Calculated properties

a mean-field microkinetic model on rev-vdW-DF2 (worse than guessing on published processes) run on thermal ALD of ZrAl3 on Al-terminated D0₂₃-ZrAl3(110) from ZrBr4, then Al(CH3)2Cl, then H2, doses: 10 Pa for 2 s then 100 Pa for 10 s then 100 Pa for 10 s, with 5 s purges (remark: this model missed its lab check; saturation is unsure, as dense layers rebuild the surface; etching, with solid ZrC favoured; that may be false, as this functional puts deposition too far uphill; etching may be this functional's error) finished: net growth per cycle of aluminum at a deposition temperature of 300 °C = -0.52 atoms/nm², net growth per cycle of zirconium at a deposition temperature of 300 °C = -0.17 atoms/nm²
a mean-field microkinetic model on rev-vdW-DF2 (worse than guessing on published processes) run on thermal ALD of CuAl2 on Al/Cu-terminated θ-CuAl2(101) from Cu(P(CH3)3)(acac), then AlH3(N(CH3)3), doses: 10 Pa for 2 s then 100 Pa for 10 s, with 5 s purges, acac: acetylacetonate (remark: this model missed its lab check; growth from the precursor alone may be false; the precursor already loosens a ligand as it lands; the model has no sink for the precursor's carbon, so any that stays limits growth; saturation is unsure, as dense layers rebuild the surface; the cycles deposit an excess of the co-reactant's metal, off the film's composition, with solid Al2O3 favoured; the co-reactant alone keeps depositing its own metal; not yet steady) finished: net growth per cycle of aluminum at a deposition temperature of 200 °C = 38000 atoms/nm², net growth per cycle of copper at a deposition temperature of 200 °C = 0.70 atoms/nm², net growth per cycle of aluminum at a deposition temperature of 300 °C = 800000 atoms/nm², net growth per cycle of copper at a deposition temperature of 300 °C = 2.5 atoms/nm²
a mean-field microkinetic model on RPBE//rev-vdW-DF2 (worse than guessing on published processes) run on thermal ALD of Ni2Al3 on Al-terminated Ni2Al3(10-11) from Ni(iPr-dad)2, then AlI3, then H2, doses: 10 Pa for 2 s then 100 Pa for 10 s then 100 Pa for 10 s, with 5 s purges, iPr-dad: 1,4-diisopropyl-1,4-diazabutadiene (remark: this model missed its lab check; the precursor already loosens a ligand as it lands; the model has no sink for the precursor's carbon, so any that stays limits growth; no growth of Ni2Al3; that may be false, as this functional puts deposition too far uphill) finished: net growth per cycle of aluminum at a deposition temperature of 100 °C = -0.033 atoms/nm², net growth per cycle of nickel at a deposition temperature of 100 °C = -0.018 atoms/nm², net growth per cycle of aluminum at a deposition temperature of 300 °C = -0.015 atoms/nm², net growth per cycle of nickel at a deposition temperature of 300 °C = -0.010 atoms/nm²